We ran phonons alone in r2SCAN, at 300 K on Pr2IrZn [P21/m] and found that its mean free path of electrons at 300 K in r2SCAN is 2.9 nm.

We ran phonons alone in r2SCAN, at 300 K on Th2Pd [I4/mcm] and found that its mean free path of electrons at 300 K in r2SCAN is 3.1 nm.

We ran phonons alone in r2SCAN, at 300 K on ErNi2Ge2 [I4/mmm] and found that its mean free path of electrons at 300 K in r2SCAN is 5.7 nm.

When Zr5TaN6 [C2/m] is calculated with phonons alone in r2SCAN, at 300 K, the mean free path of electrons at 300 K in r2SCAN is 2.7 nm.

We ran phonons alone in r2SCAN, at 300 K on KPr3Se4 [P63/mmc] and found that its mean free path of electrons at 300 K in r2SCAN is 2.7 nm.

We ran phonons alone in r2SCAN, at 300 K on BaMg3Hg2 [C2/m] and found that its mean free path of electrons at 300 K in r2SCAN is 4.8 nm.

We ran phonons alone in r2SCAN, at 300 K on Zr4ON [P-3m1] and found that its mean free path of electrons at 300 K in r2SCAN is 4.2 nm.

When Rh2In2Sn [P-3m1] is calculated with phonons alone in r2SCAN, at 300 K, the mean free path of electrons at 300 K in r2SCAN is 11.8 nm.

We ran phonons alone in r2SCAN, at 300 K on ScIrSi [Pnma] and found that its mean free path of electrons at 300 K in r2SCAN is 6.1 nm.

We ran phonons alone in r2SCAN, at 300 K on La2Pt4Ga3 [Cmce] and found that its mean free path of electrons at 300 K in r2SCAN is 2.0 nm.

When rock-salt ThC is calculated with phonons alone in r2SCAN, at 300 K, the mean free path of electrons at 300 K in r2SCAN is 4.9 nm.

We ran phonons alone in r2SCAN, at 300 K on Dy4Ir7Ge6 [Im-3m] and found that its mean free path of electrons at 300 K in r2SCAN is 7.8 nm.